DFT results

[r²SCAN+U] AgV2O5 [Pnma]: density = 4.48 g/cc, decomposition energy ΔEd (compound minus competing phases) = 6 meV atom⁻¹